First-principles data

formula	space group	system	functional	result
wurtzite GaAs	P63mc	-0.75% uniaxial strain along [11-20]	revPBE	lowest optical phonon frequency at Γ (imaginary shown as negative) 60.63 cm-1
rhombohedral Al4 Ti1	#166	-	LAK	mean density of states in a window of roughly ±0.2 eV centred on E_F 0.474 states/eV per atom